Crystal; Symmetry; Case; Theory; Remark; Ionization potential (IP) [eV]
monoclinic Ac₂Cu₂O₅; C2/m, no. 12; (110) face, 7.8 Å thin film; HISS; -; 4.5
monoclinic RbSnCl₃ (rubidium tin trichloride); P2₁/m, no. 11; (001) face, 7.8 Å thin film; HSE06; -; 6.3
Mg3SeTe2; Cc; (010) surface, 20.0 Å film; PBEsol; -; 5.8
Ba₃Cu₂O₅; -; thin film exposing the (010) face, roughly 8 angstroms thick, using the ordered phase's crystallographic axes, outermost barium atoms replaced by calcium; HSE06; -; 4.1
lithium azide (LiN₃); -; (010) face, 8.2 Å thin film; TASK; -; 6.1
orthorhombic HfO₂ (hafnia); Pmn2₁, no. 31; (100) face, 5.1 Å thin film; HSE12s; -; 6.3
orthorhombic CsKZnSn; Ama2, no. 40; (010) face, 12.3 Å thin film; HSE03+SOC; -; 2.3
In3Al2N4As; R3m; (11-20) surface, 5.3 Å film; r2SCAN; -; 5.1
monoclinic LiCdInSe₃; Cm, no. 8; (010) face, 6.3 Å thin film; vdW-DF-C09; -; 5.7
orthorhombic SrS₃ (strontium trisulfide); Aea2, no. 41; (010) face, 4.0 Å thin film; HSE06; -; 5.2
cubic Cs₂TlRuF₆; Fm3̄m, no. 225; (110) face, 6.5 Å thin film; HSE06; -; 5.0
orthorhombic ordered GaAs₀.₅Sb₀.₅; Pmn2₁, no. 31; (100) face, 6.2 Å thin film; r2SCAN; -; 5.0
Ca₂MnO₄ (dicalcium manganate); -; thin film exposing the (010) face, roughly 14 angstroms thick, using the ordered phase's crystallographic axes, outermost calcium atoms replaced by magnesium; HSE06; -; 7.1
In₂S₃ (indium(III) sulfide); -; As_S (site 3 of 3) in a sheet, 1/12 substitution; r2SCAN+D4; doubtful; 6.3
monoclinic BiSbSeTe₂; Cm, no. 8; atomically thin sheet, 2-layer-thick film; r2SCAN+D4; doubtful; 5.1
monoclinic SrSeO₃ (strontium selenite); P2₁/m, no. 11; (100) face, 4.2 Å thin film; HSE06; -; 6.4
rhombohedral BaTiH₄; R3̄m, no. 166; (112̄0) face, 5.2 Å thin film; HSE06; -; 1.6
AlB2N3; P63/mcm; sheet, 2 layers; r2SCAN+rVV10; -; 5.6
hexagonal BaTlSb; P6₃mc, no. 186; (101̄0) face, 16.7 Å thin film; r2SCAN; -; 3.3
trigonal KNaPH; P3m1, no. 156; (112̄0) face, 9.9 Å thin film; TM; -; 3.1
MgZn2WN4; I-42m; (100) surface, 11.7 Å film; PBEsol; -; 5.8
tetragonal ThOPo; P4/nmm, no. 129; atomically thin sheet, 1 layer thick; optPBE-vdW; -; 5.3
trigonal SrSn₂Se₃; P3̄m1, no. 164; (101̄0) face, 7.4 Å thin film; HSE06; -; 5.2
Ba2SrS3; P-3m1; (10-10) surface, 3.8 Å film; HLE17; -; 4.4
orthorhombic HfSn₂GeO₈; Cmmm, no. 65; (010) face, 10.0 Å thin film; PBEsol; -; 7.2
trigonal Hf₃S₂SeTe₃; P31m, no. 157; atomically thin sheet, 1 layer thick; r2SCAN+rVV10; -; 4.9
monoclinic Mg₂AgInS₄; Cm, no. 8; (010) face, 10.1 Å thin film; HSE06; -; 6.2
monoclinic Rb₂TeO₂F₄; C2/m, no. 12; (110) face, 5.2 Å thin film; HSE06; -; 6.6
monoclinic ordered PtSe₁.₅Te₀.₅; C2/m, no. 12; atomically thin sheet, 2-layer-thick film; mTASK; -; 4.7
orthorhombic SrAuP; Immm, no. 71; (100) face, 8.6 Å thin film; HSE06; -; 3.8
orthorhombic Zn₂NI; Pnma, no. 62; (100) face, 9.5 Å thin film; PBEsol; -; 5.7
monoclinic TlNbOBr₄; C2, no. 5; atomically thin sheet, 2-layer-thick film; HSE06; -; 7.1